First-principles data

DFT (PBE) run on orthorhombic platinum monosilicide in Pnma finished: N(E) within ~0.2 eV of EF = 0.231 states/eV per atom
DFT-LDA run on trigonal ordered Na0.75Li0.25S in P-3m1 (remark: doubtful) finished: reciprocal of the direction-averaged inverse hole effective mass = 1.153 m_0
SCAN run on tetragonal barium calcium niobium oxide (BaCaNb2O6) in P4mm (remark: doubtful: it includes the strain energy of another functional's geometry) finished: formation energy = -3.1 eV/atom
DFT (PBE) run on Pt3Pb2TeS in R3m finished: formation energy = -0.3 eV/atom
rSCAN run on TlAl2CSb in P4mm (remark: doubtful: it includes the strain energy of another functional's geometry) finished: formation energy = 0.2 eV/atom
HSE06@PBE run on tetragonal ordered MgS0.5Se0.5 in P4/mmm, +1.5% [110] uniaxial strain finished: theoretical bandgap = 3.1 eV
MACE-MPA-0 (machine-learned potential) run on monoclinic BiSbSe2I2 in P2_1/m (remark: doubtful: it includes the strain energy of another functional's geometry) finished: formation energy = -0.4 eV/atom
PBE+D3(BJ) run on trigonal ordered GaTe0.5Se0.5 in P-3m1, -3.6% [0001] uniaxial strain finished: average transverse strain = 0.513 %
DFT (PBEsol) run on hexagonal molybdenum monophosphide in P6_3/mmc, +1.5% [1-100] uniaxial strain finished: average transverse strain = -0.368 %
MACE-MPA-0 (machine-learned potential) run on rhombohedral intermetallic Zr2FePt3 in R-3m, strained +1.8% in shear between [0001] and [1-100] finished: E_strain = 1.141 meV atom⁻¹, shearing stress = 1.193 GPa
RPBE run on hexagonal NaCa4AsO3 in P-6m2 finished: electron effective mass = 0.36 m_0
DFT (PBE) run on tetragonal lead zirconate titanate 50/50 in P4/mmm (remark: doubtful: it includes the strain energy of another functional's geometry) finished: formation energy = -2.3 eV/atom